Computed values

Task: estimate the HSE06 result for gold on the copper site (7-fold site) in hexagonal Al2Cu4HfSr in #187 (substitution level 1/16).
Answer: ΔE_sub -0.77 eV

Q: What does PBEsol give for La3BiIn4O12 in Pm?
A: The formation energy is -2.33 eV atom⁻¹.

Task: estimate the r2SCAN result for TaIrAl in P-62m.
Answer: near-Fermi-level density of states (DOS, window half-width ≈ 0.4 eV) 0.390 states/eV per atom

Q: What does PBEsol give for a (100)-oriented surface of tetragonal Al4As4GaSb in #119 (film 4.1 angstroms in thickness)?
A: The ionisation energy is 5.07 eV.

Task: estimate the LDA result for titanium on the lithium site (site 2 of 2) in hexagonal LiO in #194 (substitution level 1/16).
Answer: net μ_spin per cell 3 μ_B and highest spin moment of any atom 0.259 μ_B

Task: estimate the AM05 result for tetragonal Au4Pt in #87.
Answer: near-Fermi-level density of states (DOS, window half-width ≈ 0.2 eV) 0.329 states/eV per atom

Q: What does r²SCAN+rVV10 give for LiTlZnSe2 in P3m1?
A: The lattice parameter a is 4.138 Å and the unit-cell parameter c is 7.907 Å.

Task: estimate the r2SCAN result for the (11-20) surface of InAu2Sb in R-3m (4.2 Å film).
Answer: work function φ 4.18 eV

Task: estimate the HSE06 result for BaPbHf2O6 in Fm-3m (remark: doubtful).
Answer: direction-averaged hole mass mh (harmonic mean) 1.523 m_e

Task: estimate the r²SCAN+rVV10+SOC result for a neutral tellurium vacancy defect (5-fold site) in triclinic GeSn2Te4 in #2 (35-site supercell, all Δμ = 0 relative to the elemental phases) (remark: doubtful: it includes the strain energy of another functional's geometry).
Answer: formation energy 1.06 eV

Q: What does PBEsol give for a (100)-oriented surface of tetragonal NiRu4V3 in #139 (film 6.3 angstroms in thickness)?
A: The work function φ is 4.96 eV.

Task: estimate the HSE12 result for the (001) surface of MnAl2Ge in Cmcm (7.9 Å film) (remark: doubtful).
Answer: work function φ 4.24 eV

Q: What does HSE06+D3(BJ) give for a nanosheet of monoclinic Mo4S5Se5W in #8 (number of layers: 1)?
A: The computed Eg (direct) is 2.036 eV.

Task: estimate the LAK result for cubic Ag3KSe4Zr in #215.
Answer: formation energy -0.89 eV atom⁻¹

Task: estimate the r2SCAN result for orthorhombic Ni7Pt3 in #25.
Answer: lattice parameter a 2.636 Å, b-axis lattice constant 3.492 Å, unit-cell parameter c 13.23 Å, crystal density 13.58 g/cm³, mean nearest-neighbour (NN) spacing 2.475 Å and minimum atomic pair distance r_min 2.390 Å

Task: estimate the HSE06 result for nickel on the palladium site (site 2 of 3) in monoclinic Bi2Pd3S2 in #12 (substitution level 1/12).
Answer: ΔE_sub 0.18 eV

Task: estimate the r2SCAN result for a neutral cobalt vacancy defect in cubic Co4NbZr in #216 (24-atom supercell).
Answer: mean outward NN displacement Δr around the defect -0.013 Å and displacement d_max of the most displaced host atom 0.180 Å

Task: estimate the r²SCAN+D3(BJ) result for Zr2TiS6 in C2/m.
Answer: direction-averaged hole mass mh (harmonic mean) 0.723 m_e

Task: estimate the r2SCAN result for Zr substituting for Hf (site 1 of 2) in Hf3Ti5N8 in R-3m (11.1% Zr).
Answer: lattice parameter a 3.079 Å, unit-cell parameter c 60.32 Å, average distance from the dopant site to its 6 nearest neighbors 2.256 Å and relative change in volume per atom 0.136 %

Task: estimate the r2SCAN result for a (110)-oriented surface of cubic AuCuSi in #216 (film 8.1 angstroms in thickness) (remark: doubtful).
Answer: near-Fermi-level density of states (DOS, window half-width ≈ 0.2 eV) 0.260 states/eV per atom

Task: estimate the HSE06 result for a (11-20)-oriented surface of rhombohedral AgAlCu5Pt in #160 (film 8.3 angstroms in thickness).
Answer: computed band gap 0.00 eV

Task: estimate the HSE06 result for a (100)-oriented surface of tetragonal AuCs2CuI6 in #139 (film 4.0 angstroms in thickness).
Answer: electron affinity (EA) 4.74 eV

Q: What does LDA give for cubic H2Np in #225 (remark: not the ground state)?
A: The K0 is 89 GPa.

Task: estimate the HSE06 result for monoclinic Au2Cu3Pt in #12.
Answer: near-Fermi-level density of states (DOS, window half-width ≈ 0.4 eV) 0.214 states/eV per atom

Task: estimate the rev-vdW-DF2 result for Mg5InY8Ga2 in I4mm (far pair).
Answer: near-Fermi-level density of states (DOS, window half-width ≈ 0.4 eV) 0.842 states/eV per atom

Task: estimate the HSE06 result for a (010)-oriented surface of orthorhombic HfMn2O8W in #65 (film 3.5 angstroms in thickness) (remark: not the ground state).
Answer: computed band gap 2.74 eV

Q: What does r²SCAN+SOC give for bismuth on the strontium site in orthorhombic Cu2O3Sr in #65 (substitution level 1/6)?
A: The near-Fermi-level density of states (DOS, window half-width ≈ 0.4 eV) is 0.311 states/eV per atom.

Q: What does r2SCAN give for a (11-20)-oriented surface of trigonal Al3Zn2 in #164 (film 9.8 angstroms in thickness)?
A: The near-Fermi-level density of states (DOS, window half-width ≈ 0.2 eV) is 0.379 states/eV per atom.

Task: estimate the HISS result for cubic Ba2MgO6Ru in #225 (remark: not the ground state).
Answer: highest spin moment of any atom 1.466 μ_B

Task: estimate the r2SCAN result for cadmium on the gallium site (site 2 of 3) in orthorhombic Au3Ba2Ga4Ge in #21 (substitution level 1/12).
Answer: lattice parameter a 6.554 Å, b-axis lattice constant 6.621 Å, unit-cell parameter c 10.60 Å, average distance from the dopant site to its 4 nearest neighbors 2.794 Å and relative change in volume per atom 1.058 %

Task: estimate the r2SCAN result for tetragonal AuCu2Y3 in #123.
Answer: lattice parameter a 3.517 Å, unit-cell parameter c 10.46 Å, crystal density 7.579 g/cm³, mean nearest-neighbour (NN) spacing 3.026 Å and mean separation ⟨d⟩ between gold and its 8 closest neighbors 3.079 Å

Q: What does HSE12 give for anti-bixbyite N2Zn3?
A: The computed largest spacing between adjacent energy levels near the Fermi level is 1.283 eV and the computed HOMO-LUMO energy gap ΔEHL is 1.283 eV.
When N2Zn3 (anti-bixbyite, Ia-3) is measured, the optical gap is 1.49 eV (direct; sputtered polycrystalline film with about 5 at.% oxygen, Tauc plot).